With r²SCAN+rVV10, we obtain for a surface Si atom (bonded to 3 Si, and to I of the adsorbate; 0.5 Å below the adsorbate-free surface's top heavy atom) beside intact adsorbed SiH2I2 on bare Si(100), with buckled dimers (p(2×2)) (coverage 0.85 per nm²) (remark: at best metastable, as a reacted form is lower) a minimum Si–Si bond length of 2.35 angstrom, a largest bond length d(Si–Si) of 2.41 angstrom and a length of the Si-I bond to the adsorbed species of 2.82 angstrom.